Computed values

When Co substituting for Ni in Ba3NiO4 (space group R-3c) (1 in 4) is calculated with rMS-RPBEl, the net spin magnetic moment per cell is 8.999 μ_B and the largest on-site spin moment is 2.385 μ_B.
We ran DFT (LDA) on Mn substituting for Cu (site 2 of 4) in Cu3In2GaSe6 (space group C2) (1 in 6) (remark: doubtful: the moment doesn't fit the electron count, so bands are partly filled on this k-mesh) and found that its net spin magnetic moment per cell is 4.374 μ_B and its largest on-site spin moment is 3.894 μ_B.
When an indium dopant on a silicon site (InSi) in orthorhombic BeN2Si (space group Pna21) (1 out of 8) is calculated with r2SCAN+D3(BJ), the net spin magnetic moment per cell is 1 μ_B and the largest on-site spin moment is 0.232 μ_B.
We ran DFT-r2SCAN on a germanium dopant on a nitrogen site (GeN) in La4N2Se3 (space group C2/c) (dopant: Ge, 12.5%) and found that its net spin magnetic moment per cell is 1 μ_B and its largest on-site spin moment is 0.356 μ_B.